Calculated properties

triclinic AlSbSSe3 (space group P1, triclinic) | TASK | conduction-band effective mass 0.88 m_e
SiGe5N8 (space group Pm), +5.4% shear strain between [001] and [010] | PBEsol | conduction-band effective mass 0.28 m_e
tetragonal BaMoO4 (space group I41/amd, tetragonal) | PBEsol | conduction-band effective mass 1.09 m_e
tetragonal Li5PSe (space group P4/mmm, tetragonal) | PBEsol | conduction-band effective mass 0.46 m_e
cubic SiCl4 (space group I-43m, cubic), P = 0.5 GPa | LDA | conduction-band effective mass 3.08 m_e
tetragonal BeGa2Te4 (space group I-4, tetragonal), biaxially strained by +2% in the (001) plane | GLLB-SC | conduction-band effective mass 0.47 m_e
Al2STe2 (space group Imm2) | PBEsol | conduction-band effective mass 0.38 m_e
monoclinic C2H4N2NiSe4 (space group P21/c, monoclinic) | rVV10 | conduction-band effective mass 2.21 m_e
tetragonal Rb4HfSe4 (space group I-42m, tetragonal) | r2SCAN | conduction-band effective mass 0.57 m_e
Mo3S4Se2 (space group Cm), +3% biaxial strain in the (001) plane | GFN1-xTB (tight binding) (remark: doubtful: it relaxed to a cell whose proportions differ from the given one's by over 8%) | conduction-band effective mass 0.85 m_e
triclinic CuZn2P2O8 (space group P-1, triclinic) | PBEsol (remark: doubtful) | conduction-band effective mass 3.48 m_e
monoclinic C18H10I2N2 (space group P21/c, monoclinic) | HISS | conduction-band effective mass 2.76 m_e
C4H3N3 (space group Pc), +4.5% uniaxial strain along [001], other dimensions held | N12 (remark: doubtful) | conduction-band effective mass 4.47 m_e
tetragonal Ag4La3SbO4S4 (space group I4mm, tetragonal) | r2SCAN | conduction-band effective mass 0.76 m_e
rhombohedral C6H18Cr2N12 (space group R-3, rhombohedral), P = 4 GPa | TASK (remark: doubtful) | conduction-band effective mass 4.06 m_e
tetragonal Cs3AlF6 (space group I4/m, tetragonal) | r2SCAN | conduction-band effective mass 0.44 m_e